First-principles data

At the LAK on r2SCAN geometries level, InGaZnO4 (R3m) containing 3.1×10²¹ cm⁻³ of Sc_Zn defects (25% of Zn sites) (periodically doped crystal, Ga and Zn segregated by layer, neutral dopants, cell held at the pristine r2SCAN size and shape, no spin-orbit interaction) (remark: not checked against measurements) shows a zone-folding-corrected Fermi velocity ratio v_F(doped)/v_F(undoped band) of 1, a spectral weight of the unfolded band at the Fermi surface of 97 %, a Sc character of the band at the Fermi surface of 1.4 % and a contribution of the replaced host atom to the band at the Fermi surface before doping of 2.0 %.

According to harmonic transition-state theory on rev-vdW-DF2, F-precovered Mo(321) (10.8 × 10¹⁴ F cm⁻²): H2* → 2 H* (supercell area of 1.11 nm²) (remark: this method missed its lab check on clean surfaces' barriers) has a log10 of the forward rate constant in s⁻¹ at 200 °C of 6.4, a log10 of the forward rate constant in s⁻¹ at 300 °C of 7.0, a log10 of the forward rate constant in s⁻¹ at 400 °C of 7.5, a log10(k_rev/s⁻¹) at 300 °C, per site at unit coverages of 6.1 and a log₁₀ of the reaction probability per gas-surface collision at 300 °C, without blocking by the layer of -4.8.